Computed values

Q: What does DFT (r2SCAN) give for InCrTeO6 (space group P-31c)?
A: The formation energy is -1.72 eV per atom.